First-principles data

According to hybrid DFT (HSE06), La4TcCl5 [C2/m] has a theoretical band gap of 0.0 eV.
At the r2SCAN+U level, monoclinic W3CaO9 [P2_1/m] shows a net spin moment (with spin-orbit coupling) of 1.91 μB per formula unit.
According to DFT (r2SCAN), orthorhombic Zn8CuRh2 [Immm] has a states at the Fermi level per eV per atom of its element (Rh 4d) of 0.46, a states at the Fermi level per eV per atom of its element (Cu 3d) of 0.063 and a states at the Fermi level per eV per atom of its element (Zn 3d) of 0.009.
According to r2SCAN+rVV10, monoclinic Sc4Te5Se [C2/m] has a colour CIELAB (L*) of 71, a colour CIELAB (a*) of -3, a colour CIELAB (b*) of 12 and a colour CIELAB (C*) of 12.
According to r2SCAN+rVV10, orthorhombic ScMnRbSe3 [Cmcm] has a magnetic moment of 0.0 μB/atom.
At the DFT (r2SCAN) level, hexagonal PtMg3Y3Si2 [P-62m] shows a nearest neighbours (Mg–Pt) of 2.74 Å, a nearest neighbours (Mg–Si) of 2.81 Å and a nearest neighbours (Y–Pt) of 3.00 Å.
According to hybrid DFT (HSE06), monoclinic AuPtSb [C2/m] has a theoretical band gap of 0.0 eV.
According to DFT (r2SCAN), Ta2FeCoIr2Zn2 [P-4m2] has a nearest neighbours (Co–Zn) of 2.63 Å, a nearest neighbours (Ir–Zn) of 2.63 Å, a nearest neighbours (Ta–Fe) of 2.63 Å and a nearest neighbours (Ta–Ir) of 2.63 Å.
At the GW (G0W0@r2SCAN) level, Mg2ZnO3 [P-3m1] shows a theoretical band gap of 5.9 eV.
According to DFT (r2SCAN), rhombohedral In2Zn15La2 [R-3m] has a volume of 17 Å³/atom.
According to r2SCAN+rVV10, monoclinic C14H16O2 [P2_1] has an electron mass (along b) of 4.2 m_e and an electron mass (at 7° from [10−1]) of 11 m_e.
At the r2SCAN+rVV10 shifted to the HSE06 gap level, Na4Ho3YSe8 [R-3m] shows a refractive index at long wavelengths of 2.36, an electronic permittivity of 5.59, a refractive index at 589 nm of 2.52, a birefringence at long wavelengths of 0.128, a birefringence at 589 nm of 0.175 and an onset of direct absorption at 1 per μm of 3.61 eV.
According to r2SCAN+rVV10, rhombohedral SnIn4CaS8 [R3m] has a states at the Fermi level per eV per atom of its element (Ca 3d) of 0.063, a states at the Fermi level per eV per atom of its element (In 5s) of 0.050, a states at the Fermi level per eV per atom of its element (In 5p) of 0.027, a states at the Fermi level per eV per atom of its element (Sn 5s) of 0.88, a states at the Fermi level per eV per atom of its element (Sn 5p) of 0.040 and a states at the Fermi level per eV per atom of its element (S 3p) of 0.21.
At the DFT (r2SCAN) level, tetragonal PdBaN [P4_2/mmc] shows an interband ε2 (3 eV) of 4.2 and an interband ε2 (5 eV) of 4.7.
According to DFT (r2SCAN), orthorhombic CuPd4La [Cmmm] has a resistivity times mean free path along worst axis of 21.7 ×10⁻¹⁶ Ω m².
According to DFT (r2SCAN), orthorhombic Ni4MnY [Cmmm] has a bulk modulus of 144 GPa.
According to hybrid DFT (HSE06), tetragonal NbUNa2O6 [P4mm] has a theoretical least direct gap of 3.61 eV.
According to DFT (r2SCAN), cubic ZnPd12La4 [Im-3m] has an elastic constant (C11) of 171 GPa, an elastic constant (C12) of 94.1 GPa and an elastic constant (C44) of 30.7 GPa.
At the DFT (r2SCAN) level, tetragonal AlZn3Ba2Ge4 [P-4m2] shows a nearest neighbours (Zn–Ge) of 2.60 Å, a nearest neighbours (Al–Ge) of 2.66 Å and a nearest neighbours (Ba–Zn) of 3.45 Å.
At the DFT (r2SCAN) level, AlRhNpO6 [P42nm] shows an electron effective mass of 4.80 m_e.
According to DFT (r2SCAN), orthorhombic RhCo2Mn3As3 [Amm2] has an elastic constant (C11) of 197 GPa, an elastic constant (C12) of 70.7 GPa, an elastic constant (C13) of 74.1 GPa, an elastic constant (C22) of 187 GPa, an elastic constant (C23) of 81.1 GPa and an elastic constant (C33) of 214 GPa.
According to DFT (r2SCAN), monoclinic Sn3In2Mg3 [C2] has an interband ε2 (0.5 eV) of 161, an interband ε2 (0.75 eV) of 123, an interband ε2 (1 eV) of 85, an interband ε2 (1.25 eV) of 63, an interband ε2 (1.5 eV) of 44 and an interband ε2 (2 eV) of 25.
At the DFT (r2SCAN) level, tetragonal Ni2Fe5 [I4/mmm] shows a magnetisation of 2.19 T and a spin polarisation at Fermi level of -67 %.
At the DFT (r2SCAN) level, triclinic V8BaO21 [P-1] shows an electron effective mass of 1.70 m_e.
At the r2SCAN+rVV10 level, orthorhombic C8H6Br2N2S [Pca2_1] shows an energy above hull of 337 meV/atom, a cohesive energy of 4.76 eV/atom and a density of 2.24 g/cm³.
At the DFT (r2SCAN) level, triclinic Pd2Nb5Ta2 [P-1] shows a plasma frequency of 4.12 eV, a rms Fermi velocity of 3.47 ×10⁵ m/s, a resistivity times mean free path of 11.0 ×10⁻¹⁶ Ω m², a lowest plasma frequency of 3.80 eV, a highest plasma frequency of 4.44 eV and a resistivity times mean free path along best axis of 9.53 ×10⁻¹⁶ Ω m².
According to DFT (r2SCAN), AuSb2As [Pmm2] has an electrons per atom (filled shells, As 4s) of 1.7, a band centre from the Fermi level (filled shells, As 4s) of -11.00 eV, an electrons per atom (filled shells, As 4p) of 3.5 and a band centre from the Fermi level (filled shells, As 4p) of -3.63 eV.
At the r2SCAN+U level, tetragonal TiGeVO6 [P4_2nm] shows an energy above hull of 16 meV/atom and a density of 5.00 g/cm³.
At the DFT (r2SCAN) level, tetragonal Ga4Ni2Co [I4/mmm] shows a field gradient Vzz (Co) of -4.52 ×10²¹ V/m², a field gradient's asymmetry (Co) of 0.00, a quadrupole coupling size (Co) of 45.9 MHz, a highest NQR line (Co) of 9.83 MHz, a field gradient Vzz (Ni) of 0.77 ×10²¹ V/m² and a field gradient's asymmetry (Ni) of 0.87.
According to DFT (r2SCAN), orthorhombic Rh2CoW [Amm2] has a states at the Fermi level per eV per atom of its element (W 5d) of 0.38, a states at the Fermi level per eV per atom of its element (Co 3d) of 0.49 and a states at the Fermi level per eV per atom of its element (Rh 4d) of 0.40.
At the DFT (r2SCAN) level, tetragonal Rh4HfY3 [P4/mmm] shows a mean Bader basin volume (Y) of 14.5 Å³, a mean Bader basin volume (Hf) of 13.4 Å³ and a mean Bader basin volume (Rh) of 24.3 Å³.
At the DFT (r2SCAN) level, YCo3 [R-3m] shows a plasma frequency of 3.10 eV, a rms Fermi velocity of 2.51 ×10⁵ m/s, a resistivity times mean free path of 16.4 ×10⁻¹⁶ Ω m², a lowest plasma frequency of 3.03 eV, a highest plasma frequency of 3.23 eV and a resistivity times mean free path along best axis of 15.8 ×10⁻¹⁶ Ω m².